Relaxed structures from a DFT study of these cases:
- H2 adsorbed on a disordered RuO2 layer on Ru(0001), with 3.8 OH per nm² (a model of ruthenium's native oxide), carrying the product of O-H* + MoOCl4 → O-MoOCl3* + HCl
- the reaction MoOCl3* + H2 → MoHOCl2* + HCl on a disordered RuO2 layer on Ru(0001), with 3.8 OH per nm² (a model of ruthenium's native oxide), carrying the product of O-H* + MoOCl4 → O-MoOCl3* + HCl
- the reaction MoOCl3* + H2 → MoHCl3(OH)* on a disordered RuO2 layer on Ru(0001), with 3.8 OH per nm² (a model of ruthenium's native oxide), carrying the product of O-H* + MoOCl4 → O-MoOCl3* + HCl

They can include metastable forms and reference structures, such as a clean host or a free molecule. Learned potentials proposed many of the starting structures, and made any amorphous part.

A slab (Cl3H7MoO36Ru91, net moment 1.2 μB), relaxed in r2SCAN+rVV10 with the first 25 atoms held:
138
Lattice="13.485 0 0 -6.7425 11.6784 0 0 0 27.5" pbc="T T F"
Ru 1.348 0.779 6
Ru 4.045 0.779 6
Ru 6.742 0.779 6
Ru 9.44 0.779 6
Ru 12.136 0.779 6
Ru 0 3.114 6
Ru 2.697 3.114 6
Ru 5.394 3.114 6
Ru 8.091 3.114 6
Ru 10.788 3.114 6
Ru -1.348 5.45 6
Ru 1.348 5.45 6
Ru 4.045 5.45 6
Ru 6.742 5.45 6
Ru 9.44 5.45 6
Ru -2.697 7.786 6
Ru 0 7.786 6
Ru 2.697 7.786 6
Ru 5.394 7.786 6
Ru 8.091 7.786 6
Ru -4.045 10.121 6
Ru -1.348 10.121 6
Ru 1.348 10.121 6
Ru 4.045 10.121 6
Ru 6.742 10.121 6
Ru 10.798 1.53 8.042
Ru -1.343 3.904 8.023
Ru 1.337 3.893 8.028
Ru 9.424 3.884 8.004
Ru -2.68 6.232 8.023
Ru -0.026 6.241 8.033
Ru 2.72 6.23 8.046
Ru 8.085 6.249 8.03
Ru -4.045 8.551 8.05
Ru -1.357 8.572 8.046
Ru 1.35 8.563 8.035
Ru 6.739 8.556 8.024
Ru -5.378 10.911 8.04
Ru -2.706 10.904 8.044
Ru 0.002 1.541 8.074
Ru 8.088 1.542 8.07
Ru 2.679 1.575 8.079
Ru 5.396 1.562 8.059
Ru 4.04 3.884 8.076
Ru 6.741 3.871 8.054
Ru 5.391 6.224 8.056
Ru 4.076 8.586 8.076
Ru -0.002 10.9 8.066
Ru 2.707 10.873 8.082
Ru 5.395 10.919 8.082
Ru 10.731 3.061 10.017
Ru 9.441 5.436 10.013
Ru 1.323 5.525 10.024
Ru 4.036 0.883 10.136
Ru 8.146 3.048 10.136
Ru -0.066 3.192 10.067
Ru 6.768 5.425 10.063
Ru -2.707 7.735 10.101
Ru -0.038 7.796 10.098
Ru 2.761 7.782 10.098
Ru 8.141 7.778 10.14
Ru 1.246 10.018 10.126
Ru -3.982 10.075 10.111
Ru -1.302 10.13 10.137
Ru 6.817 10.236 10.07
Ru 6.698 0.73 10.161
Ru 1.335 0.815 10.185
Ru 9.471 0.845 10.176
Ru 12.189 0.819 10.211
Ru 5.504 3.062 10.17
Ru 2.517 3.157 10.178
Ru -1.326 5.44 10.175
Ru 4.078 5.451 10.159
Ru 5.396 7.689 10.176
Ru 4.237 10.057 10.277
O 2.587 10.729 11.359
O 9.587 2.463 11.584
O -0.722 4.263 11.798
O 9.507 5.1 11.913
O -2.841 9.828 11.859
O 3.939 1.319 12.037
O 6.804 5.187 12
O 1.086 6.122 11.965
O 6.442 0.457 12.083
O 5.81 3.025 12.141
O 2.031 3.461 12.124
O 5.532 7.474 12.142
O 2.924 7.954 12.079
O 1.284 0.984 12.232
O 11.964 1.176 12.248
O 8.352 7.618 12.199
O 5.025 9.998 12.228
Ru 3.918 3.284 12.3
O 4.043 5.304 12.334
Ru 6.751 8.947 12.254
Ru 6.484 11.378 12.387
Ru -3.943 11.494 12.396
Ru 1.613 9.349 12.64
Ru -2.202 5.505 12.736
Ru -0.378 7.52 12.683
Ru -3.111 7.987 12.66
Ru 7.288 2.038 12.849
Ru -0.912 10.33 12.792
O -5.45 10.253 12.908
Ru 0.737 4.602 13.157
Ru 8.172 5.799 13.181
Ru 2.552 6.442 13.243
O 8.81 0.788 13.341
Ru 5.7 5.996 13.393
Ru 9.599 2.584 13.645
O 8.155 3.822 13.727
O -1.566 8.632 13.654
O 11.056 3.899 13.824
O -0.617 5.904 13.816
O -3.496 6.464 13.839
O 1.221 7.827 13.81
O 0.627 10.406 13.836
Ru 12.084 2.127 13.944
O -2.559 11.143 13.897
H 8.612 0.266 14.136
O 0.139 3.047 14.065
H 4.438 0.308 14.301
O 12.96 0.323 14.397
O 3.7 2.897 14.41
O 4.17 6.912 14.42
O 7.162 6.73 14.47
O 5.665 4.54 14.688
O 1.957 5.102 14.681
H 2.562 4.366 14.848
H 5.606 11.471 14.924
Cl 6.479 1.597 14.994
O 10.612 1.788 15.028
H 4.053 6.581 15.325
Mo 4.881 3.283 15.637
H 7.047 4.061 16.872
Cl 3.925 4.861 17.039
Cl 4.51 1.726 17.356
H 6.769 3.621 17.412

A slab (Cl3H7MoO36Ru91, net moment 0.7 μB), relaxed in r2SCAN+rVV10 with the first 25 atoms held:
138
Lattice="13.485 0 0 -6.7425 11.6784 0 0 0 27.5" pbc="T T F"
Ru 1.348 0.779 6
Ru 4.045 0.779 6
Ru 6.742 0.779 6
Ru 9.44 0.779 6
Ru 12.136 0.779 6
Ru 0 3.114 6
Ru 2.697 3.114 6
Ru 5.394 3.114 6
Ru 8.091 3.114 6
Ru 10.788 3.114 6
Ru -1.348 5.45 6
Ru 1.348 5.45 6
Ru 4.045 5.45 6
Ru 6.742 5.45 6
Ru 9.44 5.45 6
Ru -2.697 7.786 6
Ru 0 7.786 6
Ru 2.697 7.786 6
Ru 5.394 7.786 6
Ru 8.091 7.786 6
Ru -4.045 10.121 6
Ru -1.348 10.121 6
Ru 1.348 10.121 6
Ru 4.045 10.121 6
Ru 6.742 10.121 6
Ru 10.799 1.531 8.043
Ru -1.343 3.903 8.024
Ru 1.338 3.893 8.029
Ru 9.424 3.885 8.004
Ru -2.68 6.232 8.022
Ru -0.026 6.241 8.033
Ru 2.72 6.23 8.047
Ru 8.084 6.249 8.03
Ru -4.046 8.552 8.05
Ru -1.357 8.572 8.045
Ru 1.35 8.562 8.034
Ru 6.739 8.556 8.024
Ru -5.378 10.911 8.04
Ru -2.705 10.906 8.045
Ru 0.002 1.541 8.074
Ru 8.088 1.541 8.068
Ru 2.68 1.576 8.08
Ru 5.394 1.563 8.059
Ru 4.04 3.884 8.076
Ru 6.739 3.872 8.055
Ru 5.391 6.223 8.057
Ru 4.076 8.585 8.076
Ru -0.002 10.899 8.065
Ru 2.708 10.874 8.082
Ru 5.396 10.92 8.083
Ru 10.729 3.061 10.021
Ru 9.441 5.437 10.013
Ru 1.323 5.526 10.024
Ru 4.038 0.881 10.14
Ru 8.146 3.049 10.127
Ru -0.064 3.193 10.067
Ru 6.768 5.426 10.065
Ru -2.708 7.735 10.1
Ru -0.038 7.796 10.097
Ru 2.761 7.783 10.098
Ru 8.14 7.777 10.138
Ru 1.247 10.019 10.125
Ru -3.981 10.075 10.11
Ru -1.301 10.131 10.136
Ru 6.818 10.238 10.072
Ru 6.7 0.731 10.156
Ru 1.336 0.815 10.183
Ru 9.47 0.846 10.174
Ru 12.19 0.819 10.212
Ru 5.503 3.064 10.172
Ru 2.518 3.157 10.181
Ru -1.327 5.44 10.173
Ru 4.079 5.452 10.161
Ru 5.396 7.689 10.177
Ru 4.238 10.058 10.277
O 2.588 10.733 11.359
O 9.574 2.458 11.587
O -0.724 4.264 11.795
O 9.508 5.1 11.912
O -2.844 9.834 11.86
O 3.952 1.319 12.046
O 6.803 5.186 12.006
O 1.085 6.126 11.962
O 6.453 0.459 12.079
O 5.813 3.027 12.142
O 2.03 3.458 12.126
O 5.529 7.47 12.143
O 2.925 7.957 12.077
O 1.283 0.981 12.227
O 11.963 1.177 12.25
O 8.352 7.619 12.194
O 5.023 9.996 12.229
Ru 3.918 3.285 12.303
O 4.047 5.304 12.341
Ru 6.75 8.945 12.255
Ru 6.481 11.375 12.39
Ru -3.942 11.498 12.393
Ru 1.617 9.354 12.639
Ru -2.201 5.509 12.734
Ru -0.38 7.526 12.683
Ru -3.113 7.992 12.657
Ru -0.912 10.334 12.787
Ru 7.29 2.042 12.855
O -5.452 10.254 12.908
Ru 0.736 4.606 13.152
Ru 8.176 5.802 13.18
Ru 2.552 6.445 13.241
O 8.807 0.79 13.36
Ru 5.706 6.005 13.398
Ru 9.6 2.587 13.652
O 8.161 3.827 13.726
O -1.569 8.637 13.651
O 11.059 3.901 13.821
O -0.616 5.908 13.813
O -3.493 6.47 13.836
O 1.222 7.83 13.807
O 0.622 10.403 13.833
Ru 12.086 2.13 13.946
O -2.551 11.159 13.894
O 0.141 3.05 14.065
H 4.468 0.342 14.245
H 8.608 0.278 14.162
O 12.963 0.329 14.4
O 3.704 2.918 14.448
O 4.168 6.921 14.412
O 7.172 6.753 14.461
O 1.948 5.107 14.677
H 2.55 4.368 14.843
O 5.731 4.57 14.77
H 5.616 11.478 14.935
Cl 6.458 1.625 14.978
O 10.617 1.795 15.035
H 4.054 6.628 15.33
Mo 4.877 3.343 15.671
H 6.066 7.859 16.502
Cl 3.84 4.901 17.024
H 5.621 8.051 17.067
Cl 4.986 2.004 17.576

A slab (Cl2H6MoO36Ru91, net moment 1.2 μB), relaxed in r2SCAN+rVV10 with the first 25 atoms held:
136
Lattice="13.485 0 0 -6.7425 11.6784 0 0 0 27.5" pbc="T T F"
Ru 1.348 0.779 6
Ru 4.045 0.779 6
Ru 6.742 0.779 6
Ru 9.44 0.779 6
Ru 12.136 0.779 6
Ru 0 3.114 6
Ru 2.697 3.114 6
Ru 5.394 3.114 6
Ru 8.091 3.114 6
Ru 10.788 3.114 6
Ru -1.348 5.45 6
Ru 1.348 5.45 6
Ru 4.045 5.45 6
Ru 6.742 5.45 6
Ru 9.44 5.45 6
Ru -2.697 7.786 6
Ru 0 7.786 6
Ru 2.697 7.786 6
Ru 5.394 7.786 6
Ru 8.091 7.786 6
Ru -4.045 10.121 6
Ru -1.348 10.121 6
Ru 1.348 10.121 6
Ru 4.045 10.121 6
Ru 6.742 10.121 6
Ru 10.798 1.53 8.042
Ru -1.343 3.904 8.023
Ru 1.336 3.894 8.028
Ru 9.423 3.883 8.004
Ru -2.68 6.232 8.023
Ru -0.026 6.241 8.034
Ru 2.721 6.229 8.048
Ru 8.084 6.248 8.03
Ru -4.045 8.551 8.048
Ru -1.356 8.572 8.046
Ru 1.349 8.563 8.035
Ru 6.738 8.556 8.023
Ru -5.378 10.911 8.04
Ru -2.705 10.903 8.043
Ru 0.002 1.541 8.074
Ru 8.089 1.543 8.071
Ru 2.678 1.575 8.077
Ru 5.397 1.562 8.057
Ru 4.04 3.884 8.076
Ru 6.743 3.871 8.057
Ru 5.391 6.221 8.059
Ru 4.075 8.585 8.074
Ru -0.001 10.9 8.067
Ru 2.707 10.873 8.083
Ru 5.395 10.919 8.082
Ru 10.733 3.061 10.017
Ru 9.441 5.435 10.013
Ru 1.322 5.526 10.026
Ru 4.036 0.882 10.129
Ru 8.146 3.045 10.144
Ru -0.068 3.194 10.067
Ru 6.768 5.429 10.07
Ru -2.707 7.736 10.099
Ru -0.039 7.797 10.099
Ru 2.761 7.782 10.098
Ru 8.141 7.778 10.134
Ru 1.247 10.017 10.127
Ru -3.981 10.075 10.111
Ru -1.301 10.13 10.136
Ru 6.817 10.237 10.07
Ru 6.698 0.731 10.163
Ru 1.334 0.815 10.186
Ru 9.472 0.844 10.176
Ru 12.188 0.818 10.21
Ru 5.507 3.062 10.167
Ru 2.512 3.155 10.175
Ru -1.327 5.44 10.175
Ru 4.079 5.451 10.167
Ru 5.397 7.689 10.173
Ru 4.238 10.057 10.278
O 2.587 10.729 11.36
O 9.594 2.463 11.586
O -0.723 4.268 11.801
O 9.506 5.104 11.915
O -2.84 9.832 11.861
O 3.939 1.323 12.025
O 6.792 5.196 12.013
O 1.088 6.122 11.968
O 6.435 0.456 12.083
O 5.812 3.032 12.137
O 2.032 3.461 12.122
O 5.526 7.478 12.137
O 2.919 7.953 12.08
O 1.282 0.988 12.23
O 11.962 1.176 12.247
O 8.361 7.625 12.186
O 5.026 9.999 12.23
Ru 3.921 3.289 12.282
O 4.045 5.308 12.348
Ru 6.754 8.948 12.253
Ru 6.484 11.379 12.386
Ru -3.945 11.497 12.389
Ru 1.613 9.35 12.645
Ru -2.201 5.509 12.737
Ru -0.377 7.52 12.687
Ru -3.106 7.991 12.657
Ru -0.911 10.331 12.791
Ru 7.278 2.037 12.85
O -5.449 10.257 12.908
Ru 0.738 4.599 13.156
Ru 8.174 5.814 13.175
Ru 2.553 6.442 13.244
O 8.804 0.79 13.338
Ru 5.708 6.035 13.405
Ru 9.593 2.586 13.64
O 8.157 3.825 13.716
O -1.565 8.636 13.657
O 11.053 3.898 13.822
O -0.615 5.903 13.819
O -3.493 6.473 13.84
O 1.219 7.828 13.817
O 0.626 10.411 13.839
Ru 12.08 2.128 13.942
O -2.544 11.182 13.888
H 8.61 0.263 14.131
O 0.137 3.047 14.066
H 4.465 0.383 14.197
O 12.954 0.322 14.399
O 3.738 2.793 14.4
O 7.177 6.803 14.44
O 4.166 6.931 14.432
O 1.996 5.063 14.67
H 2.582 4.299 14.775
O 5.867 4.656 14.904
H 5.588 11.469 14.911
Cl 6.48 1.62 15.032
O 10.605 1.785 15.022
H 4.037 6.64 15.345
Mo 4.928 3.362 15.571
H 5.391 2.534 16.987
Cl 3.721 4.432 17.17

A slab (Cl3H7MoO36Ru91, net moment 0.7 μB), relaxed in r2SCAN+rVV10 with the first 25 atoms held:
138
Lattice="13.485 0 0 -6.7425 11.6784 0 0 0 27.5" pbc="T T F"
Ru 1.348 0.779 6
Ru 4.045 0.779 6
Ru 6.742 0.779 6
Ru 9.44 0.779 6
Ru 12.136 0.779 6
Ru 0 3.114 6
Ru 2.697 3.114 6
Ru 5.394 3.114 6
Ru 8.091 3.114 6
Ru 10.788 3.114 6
Ru -1.348 5.45 6
Ru 1.348 5.45 6
Ru 4.045 5.45 6
Ru 6.742 5.45 6
Ru 9.44 5.45 6
Ru -2.697 7.786 6
Ru 0 7.786 6
Ru 2.697 7.786 6
Ru 5.394 7.786 6
Ru 8.091 7.786 6
Ru -4.045 10.121 6
Ru -1.348 10.121 6
Ru 1.348 10.121 6
Ru 4.045 10.121 6
Ru 6.742 10.121 6
Ru 10.799 1.531 8.043
Ru -1.343 3.903 8.024
Ru 1.337 3.893 8.028
Ru 9.424 3.885 8.004
Ru -2.68 6.232 8.022
Ru -0.026 6.241 8.033
Ru 2.72 6.23 8.046
Ru 8.084 6.249 8.03
Ru -1.357 8.572 8.046
Ru 1.35 8.563 8.034
Ru 6.739 8.556 8.024
Ru -5.378 10.911 8.04
Ru -2.705 10.906 8.045
Ru 0.002 1.541 8.074
Ru 8.088 1.542 8.068
Ru 2.68 1.575 8.08
Ru 5.395 1.563 8.059
Ru 4.04 3.884 8.076
Ru 6.74 3.871 8.055
Ru 5.391 6.223 8.056
Ru -4.046 8.552 8.051
Ru 4.076 8.585 8.076
Ru -0.002 10.9 8.065
Ru 2.708 10.873 8.082
Ru 5.397 10.92 8.083
Ru 10.73 3.061 10.019
Ru 9.441 5.437 10.012
Ru 1.323 5.526 10.024
Ru 4.037 0.88 10.138
Ru 8.145 3.048 10.13
Ru -0.066 3.193 10.067
Ru 6.768 5.426 10.064
Ru -2.708 7.735 10.101
Ru -0.038 7.797 10.097
Ru 2.761 7.782 10.098
Ru 8.14 7.777 10.139
Ru 1.248 10.018 10.125
Ru -3.979 10.076 10.111
Ru -1.3 10.131 10.135
Ru 6.818 10.238 10.072
Ru 6.7 0.731 10.157
Ru 1.337 0.814 10.185
Ru 9.47 0.846 10.174
Ru 12.19 0.82 10.212
Ru 5.504 3.063 10.171
Ru 2.516 3.155 10.179
Ru -1.327 5.44 10.173
Ru 4.078 5.452 10.161
Ru 5.395 7.688 10.178
Ru 4.238 10.057 10.277
O 2.588 10.732 11.359
O 9.579 2.46 11.586
O -0.724 4.265 11.796
O 9.508 5.102 11.912
O -2.849 9.834 11.862
O 3.951 1.316 12.046
O 6.803 5.187 12.004
O 1.085 6.125 11.963
O 6.449 0.458 12.08
O 5.809 3.027 12.141
O 2.026 3.457 12.125
O 5.529 7.469 12.144
O 2.926 7.954 12.079
O 1.282 0.982 12.231
O 11.96 1.175 12.248
O 8.35 7.619 12.196
O 5.022 9.996 12.228
Ru 3.914 3.284 12.298
O 4.046 5.303 12.339
Ru 6.749 8.944 12.255
Ru 6.479 11.374 12.389
Ru -3.944 11.497 12.398
Ru 1.617 9.352 12.638
Ru -2.201 5.511 12.734
Ru -0.38 7.526 12.683
Ru -3.115 7.993 12.659
Ru -0.913 10.333 12.787
Ru 7.286 2.041 12.853
O -5.456 10.253 12.912
Ru 0.735 4.606 13.154
Ru 8.174 5.802 13.18
Ru 2.551 6.443 13.243
O 8.807 0.79 13.354
Ru 5.705 6.001 13.397
Ru 9.598 2.588 13.648
O 8.159 3.827 13.725
O -1.57 8.636 13.652
O 11.057 3.902 13.819
O -0.617 5.909 13.814
O -3.495 6.47 13.837
O 1.222 7.829 13.807
O 0.623 10.403 13.832
Ru 12.083 2.13 13.944
O -2.548 11.152 13.895
O 0.138 3.048 14.065
H 8.61 0.276 14.154
H 4.457 0.33 14.264
O 12.955 0.328 14.399
O 3.698 2.918 14.432
O 4.169 6.914 14.419
O 7.168 6.745 14.464
O 5.713 4.557 14.745
O 1.949 5.105 14.68
H 2.55 4.364 14.843
H 5.606 11.48 14.937
Cl 6.471 1.627 14.989
O 10.614 1.795 15.031
H 4.049 6.591 15.327
H 1.764 0.736 15.533
Mo 4.873 3.323 15.656
H 2.343 0.579 15.974
Cl 3.889 4.901 17.031
Cl 4.84 1.917 17.519

A slab (Cl3H5MoO36Ru91, net moment 0.7 μB), relaxed in r2SCAN+rVV10 with the first 25 atoms held:
136
Lattice="13.485 0 0 -6.7425 11.6784 0 0 0 27.5" pbc="T T F"
Ru 1.348 0.779 6
Ru 4.045 0.779 6
Ru 6.742 0.779 6
Ru 9.44 0.779 6
Ru 12.136 0.779 6
Ru 0 3.114 6
Ru 2.697 3.114 6
Ru 5.394 3.114 6
Ru 8.091 3.114 6
Ru 10.788 3.114 6
Ru -1.348 5.45 6
Ru 1.348 5.45 6
Ru 4.045 5.45 6
Ru 6.742 5.45 6
Ru 9.44 5.45 6
Ru -2.697 7.786 6
Ru 0 7.786 6
Ru 2.697 7.786 6
Ru 5.394 7.786 6
Ru 8.091 7.786 6
Ru -4.045 10.121 6
Ru -1.348 10.121 6
Ru 1.348 10.121 6
Ru 4.045 10.121 6
Ru 6.742 10.121 6
Ru 10.799 1.53 8.043
Ru -1.343 3.903 8.024
Ru 1.337 3.893 8.028
Ru 9.424 3.885 8.004
Ru -2.68 6.232 8.022
Ru -0.026 6.241 8.033
Ru 2.72 6.23 8.047
Ru 8.084 6.249 8.03
Ru -4.046 8.552 8.05
Ru -1.357 8.572 8.045
Ru 1.35 8.563 8.034
Ru 6.738 8.556 8.024
Ru -5.378 10.911 8.041
Ru -2.705 10.905 8.045
Ru 0.002 1.541 8.074
Ru 8.088 1.541 8.068
Ru 2.68 1.576 8.08
Ru 5.395 1.563 8.059
Ru 4.04 3.884 8.076
Ru 6.739 3.871 8.055
Ru 5.391 6.223 8.057
Ru 4.076 8.585 8.076
Ru -0.002 10.899 8.066
Ru 2.708 10.874 8.082
Ru 5.396 10.92 8.083
Ru 10.729 3.061 10.02
Ru 9.441 5.437 10.013
Ru 1.323 5.526 10.024
Ru 4.038 0.881 10.139
Ru 8.146 3.049 10.128
Ru -0.065 3.193 10.067
Ru 6.768 5.426 10.065
Ru -2.708 7.735 10.1
Ru -0.037 7.796 10.097
Ru 2.761 7.783 10.098
Ru 8.141 7.777 10.139
Ru 1.247 10.019 10.125
Ru -3.982 10.075 10.11
Ru -1.301 10.13 10.137
Ru 6.818 10.238 10.072
Ru 6.7 0.731 10.157
Ru 1.336 0.815 10.182
Ru 9.47 0.846 10.175
Ru 12.19 0.819 10.212
Ru 5.504 3.063 10.172
Ru 2.518 3.156 10.18
Ru -1.327 5.44 10.173
Ru 4.079 5.452 10.161
Ru 5.395 7.688 10.178
Ru 4.238 10.058 10.277
O 2.588 10.732 11.359
O 9.577 2.459 11.587
O -0.724 4.265 11.796
O 9.509 5.101 11.912
O -2.841 9.834 11.859
O 3.952 1.318 12.046
O 6.804 5.186 12.005
O 1.086 6.126 11.963
O 6.452 0.458 12.08
O 5.812 3.027 12.142
O 2.029 3.457 12.126
O 5.529 7.47 12.145
O 2.926 7.956 12.078
O 1.284 0.98 12.227
O 11.963 1.177 12.249
O 8.351 7.618 12.195
O 5.023 9.996 12.229
Ru 3.917 3.284 12.301
O 4.047 5.304 12.34
Ru 6.75 8.944 12.254
Ru 6.481 11.375 12.39
Ru -3.941 11.497 12.393
Ru 1.617 9.354 12.639
Ru -2.201 5.509 12.734
Ru -0.379 7.525 12.683
Ru -3.113 7.992 12.657
Ru -0.911 10.333 12.787
Ru 7.289 2.041 12.854
O -5.452 10.253 12.908
Ru 0.736 4.606 13.153
Ru 8.175 5.802 13.181
Ru 2.552 6.444 13.242
O 8.808 0.789 13.357
Ru 5.706 6.002 13.398
Ru 9.6 2.586 13.65
O 8.161 3.825 13.726
O -1.569 8.636 13.651
O 11.059 3.901 13.82
O -0.616 5.908 13.813
O -3.494 6.47 13.837
O 1.222 7.83 13.807
O 0.623 10.403 13.834
Ru 12.086 2.13 13.946
O -2.552 11.157 13.895
O 0.14 3.05 14.066
H 4.465 0.338 14.249
H 8.61 0.276 14.159
O 12.963 0.328 14.399
O 3.698 2.911 14.444
O 4.17 6.915 14.419
O 7.169 6.747 14.463
O 1.95 5.106 14.677
H 2.551 4.366 14.843
O 5.723 4.56 14.756
H 5.612 11.478 14.932
Cl 6.462 1.622 14.982
O 10.617 1.794 15.033
H 4.048 6.594 15.326
Mo 4.876 3.331 15.663
Cl 3.865 4.906 17.023
Cl 4.935 1.977 17.56
